Computed values

[DFT (r2SCAN)] CdIr₇ in Fm3̄m: shear modulus (Hill average) = 177.3 GPa, Young's modulus (Hill average) = 449.8 GPa, elastic constant C11 = 493.7 GPa, elastic constant C12 = 239.2 GPa, elastic constant C44 = 221.4 GPa, Poisson's ratio (Hill average) = 0.269